Computed values

Q: What does HSE06 hybrid DFT give for Be7Si2O11 (C222)?
A: The calculated smallest direct gap is 8.36 eV.

Q: What does HSE06 hybrid DFT give for Cu3In2Ga3P2S6 (P-4m2)?
A: The calculated smallest direct gap is 1.49 eV.

Q: What does HSE06 hybrid DFT give for Ba2Fe3O7 (P-421m)?
A: The calculated smallest direct gap is 1.17 eV.

Q: What does r2SCAN+U give for Cu4FeGaRh4O11 (P3m1)?
A: The calculated smallest direct gap is 0.94 eV.

Task: estimate the r2SCAN meta-GGA result for NbVO4F2 (P2_1/c).
Answer: calculated smallest direct gap 2.96 eV

Q: What does r2SCAN+U give for LiCr2Re2F15 (C2/c)?
A: The calculated smallest direct gap is 2.08 eV.

Task: estimate the HSE06 hybrid DFT result for SrCO3 (P6_2).
Answer: calculated smallest direct gap 5.50 eV and calculated band gap in the presence of spin-orbit coupling 5.49 eV

Task: estimate the HSE06 hybrid DFT result for Rb3SeS2 (P321).
Answer: calculated smallest direct gap 2.50 eV and calculated band gap in the presence of spin-orbit coupling 2.21 eV